formula & symmetry & system & theory & remark & result \\
\hline
an isolated pair of neutral Cu and Ag atoms & - & lowest electronic state found, relative to the separate atoms & scalar-relativistic r2SCAN & not checked against measurements & pair interaction energy at an interatomic distance of 0.3 Å 8565.3 eV; pair interaction energy at an interatomic distance of 0.35 Å 5752.0 eV; pair interaction energy at an interatomic distance of 0.4 Å 3994.1 eV; pair interaction energy at an interatomic distance of 0.45 Å 2877.0 eV; pair interaction energy at an interatomic distance of 0.5 Å 2082.9 eV; pair interaction energy at an interatomic distance of 0.6 Å 1086.3 eV \\
initially bare anatase TiO2(101), after replacing 7.8 O per nm² by S & - & 1.16 nm² cell & HSE06//r2SCAN+rVV10 & - & E$_{vac}$(modified) − E$_{vac}$(unmodified), each relative to the potential deep in the slab 0.90 eV \\
Pca21-phase ZrO$_{2}$ in which Ce fills adjacent cation planes normal to b in turn, on 6.25% of the cation sites & - & stress-free, Zr30Ce2O64 cell & hybrid DFT (HSE06) & - & one third of the trace of the static dielectric tensor at fixed strain 26.2; low-frequency dielectric constant along [100], the long axis, at constant strain 21.8; ε$_{22}$^S (static) 27.9; ε$_{33}$^S (static, polar axis c) 28.8 \\
beta1-NiZn & P4/mmm & r2SCAN structure & r2SCAN + Boltzmann transport with a constant relaxation time & this method missed its lab check on Hall coefficients for a constant mean free path; so anisotropic that a polycrystal's value can lie far from the mean & ordinary low-field Hall coefficient R$_{H}$ for B ∥ a at 295 K (negative for electrons) -0.126 ×10⁻¹⁰ m³/C; R$_{H}$ (ordinary, B → 0, B ∥ c, T = 295 K, negative if electron-like) 1.31 ×10⁻¹⁰ m³/C; ordinary Hall effect (OHE) coefficient averaged over orientations at 295 K (weak field, negative for electrons) 0.354 ×10⁻¹⁰ m³/C \\